First-principles data

An electron trapped by its own lattice distortion in CdGaON [Pca21, #29] was studied in r2SCAN meta-GGA (remark: no self-trapped carrier was found), where its polaron self-trapping energy equals 0.00 eV.